Within BEEF-vdW on rescaled rev-vdW-DF2 geometries, an adatom of nitrogen on the IrAl(110) surface terminated by a mixed aluminum–iridium layer (2.0 × 10¹⁴ N atoms/cm², lowest-energy position) (remark: the same calculation in rev-vdW-DF2 missed its lab check on pure metals) is found to have an adsorption energy (N taken from gaseous NH3 minus 3/2 H2, negative if exothermic) of 1.22 eV. one-OH-one-H-per-dimer Si(100)-(2×1) with all OH on the same side of the row, after 1.7 nm⁻² of the OH is displaced by F (A = 1.18 nm² per surface cell) was studied in r2SCAN+rVV10 (remark: from a provisional projection), where its mean F-Si ICOHP (added F bonded to 1 Si) equals -7.90 eV and its mean F-Si bond order ICOBI (added F bonded to 1 Si) equals 0.64. Within r2SCAN+rVV10, aniline adsorbed on Ge(100)-(2×1), with one H on each dimer atom (molecular adsorption, coverage 0.78 nm⁻²) is found to have a shortest nonbonded distance from adsorbate C to surface H of 2.62 Å. Within ωB97M-V//ωB97X-D3(BJ), the complex of SiCl3CH2CH3 with Al(C2H5)2Cl formed when SiCl4 and Al(C2H5)3 exchange ligands in the gas phase (multiplicity = 1) (remark: not checked against measurements) is found to have an enthalpy at 298 K relative to the separated reactants of -152.0 kJ/mol. Within one-shot HSE06 on r2SCAN+rVV10 orbitals and geometries, an unsupported (11-20) slab of corundum-type α-Ga2O3 (space group R-3c) containing 6 cation layers (hkl relative to a 5.0 Å × 5.0 Å × 13.4 Å cell, unpassivated) (remark: not checked against measurements; the k-mesh can miss a band edge) is found to have an ionisation energy (mean of both faces) of 8.27 eV, an electron affinity (mean of both faces) of 4.69 eV and a calculated band gap (counting any surface states) of 3.58 eV. One impact of a neutral 15 eV He atom on adsorbate-free W(100) (normal incidence, impact parameters 1.45 and 1.70 Å to two top-layer W atoms, slab at 0 K, depth measured from the topmost host atom, positive inward) was studied in r2SCAN molecular dynamics (remark: one trajectory, not a mean), where its kinetic energy of the slab (at 89.4 fs) equals 1.07 eV. An O atom (bonded to 3 In and 1 Zn; 3.28 Å from the defect) at an O vacancy (charge +2; the missing O was bonded to 2 In and 1 Ga; nearest metals In at 2.4 Å, Ga at 2.5 Å, In at 2.6 Å, Ga at 3.2 Å and In at 3.4 Å) in a-InGaZnO4 at a low density of 5.24 g/cm³ was studied in DFT (r2SCAN) (remark: not checked against measurements; a learned potential made the glass; without the cell's charged background, about 0.2 eV higher per unit of positive charge; with the core hole its sign may differ), where its initial-state O 1s binding-energy shift (relative to its element's mean in the defect-free film) equals 0.64 eV and its initial-state O 1s binding-energy shift (relative to the same atom without the defect) equals 0.18 eV. The etch reaction AlF3(s) + 3 C2H6(g) → Al(C2H5)3(g) + 3 HF(g) of AlF3 (bulk) (space group R-3c) was studied in ωB97M-V//r2SCAN+rVV10 (remark: only r2SCAN+rVV10 has a lab check's verdict), where its overall reaction energy per atom removed equals 9.33 eV. Within HSE06 + Boltzmann transport with a constant relaxation time, the Pt-Tl compound PtTl2 (space group I4/mcm, no. 140) (r2SCAN-relaxed structure) (remark: the same calculation in r2SCAN missed its lab check on Hall coefficients for a constant mean free path; a component's sign depends on the scattering that is assumed) is found to have an ordinary weak-field Hall coefficient at 295 K (negative if electron-like) (field along a) of 1.45 ×10⁻¹⁰ m³/C, an ordinary weak-field Hall coefficient at 295 K (negative if electron-like) (field along c) of -1.74 ×10⁻¹⁰ m³/C and an ordinary weak-field Hall coefficient at 295 K (negative if electron-like) (averaged over directions) of 0.384 ×10⁻¹⁰ m³/C. the gas-phase reaction Y(C5Me5)3 → Y(C5Me5)2 + C5Me5 was studied in a collision-limit estimate on PBE0-D3(BJ) (remark: not checked against measurements), where its log10 of an upper bound on the high-pressure rate constant in s⁻¹ (200 °C) equals 1.8, its log10 of an upper bound on the high-pressure rate constant in s⁻¹ (300 °C) equals 5.7 and its log10 of an upper bound on the high-pressure rate constant in s⁻¹ (400 °C) equals 8.3. Within HSE06//r2SCAN+rVV10, the reaction OH(surface) + 1/2 Cl2(g) → Cl(surface) + 1/2 O2(g) + 1/2 H2(g) on hydroxylated bixbyite Y2O3(111), with 3.1 bridging OH per nm², after replacing 1.0 OH per nm² by Cl (1.94 nm² cell) (remark: not checked against measurements) is found to have a mean reaction energy (from zero up to this coverage) of 0.55 eV. Within PBEsol ΔSCF on r2SCAN+rVV10 geometries, a C atom (bonded to 2 H, N and C; C-N 1.48 Å, C-C 1.54 Å) of intact adsorbed trimethyl(pyrrolidino)silane on (0001) face of ruthenium with 25% of its hcp hollows filled by oxygen in a 2×2 superstructure (θ = 0.99 nm⁻²) (remark: not checked against measurements; the hole is probably overscreened in this small cell) is found to have a core-level C 1s binding-energy shift (relative to C bonded to 2 H, N and C in gaseous SiMe3(NC4H8), after adding the adsorbate-free surface's work function) of -0.29 eV. Within hybrid DFT (HSE06), nitrogen at an interstitial site (N(i)) in zinc-blende GaP (space group F-43m, no. 216) (at the global minimum of its migration energy profile) (remark: not checked against measurements) is found to have a lowest principal value of the elastic dipole (positive if it expands the crystal) (charge -1, Fermi level at the valence band top) of 0.7 eV, a middle principal value of the elastic dipole (positive if it expands the crystal) (charge -1, Fermi level at the valence band top) of 3.9 eV and a highest principal value of the elastic dipole (positive if it expands the crystal) (charge -1, Fermi level at the valence band top) of 11.7 eV. the gas-phase dissociative ionization e⁻ + ClO2F → ClO2⁺ + F + 2 e⁻ was studied in B2GP-PLYP-D3(BJ)//ωB97X-D3(BJ) (remark: not checked against measurements), where its thermochemical threshold energy at 0 K equals 12.42 eV. Within r2SCAN+rVV10, the reaction HexSH → C6H13S* + H* (by S-H scission, on the surface's metal atoms; HexSH = hexanethiol) on bare (100) face of TiN (slab cell with a surface area of 1.16 nm²) (remark: this method missed its lab check on barriers; a structure isn't fully relaxed; crowded by its periodic images) is found to have an activation barrier (from the adsorbed state) of 0.57 eV and a transition-state energy (relative to the separated reactants) of -0.73 eV. Within vdW-DF2, H2O2 adsorbed on bare Cu(111) (coverage 1.14 per nm², intact) (remark: the same calculation in r2SCAN+rVV10 missed its lab check; at best metastable, as a reacted form is lower in r2SCAN+rVV10) is found to have an adsorption energy (negative if bound) of -0.29 eV.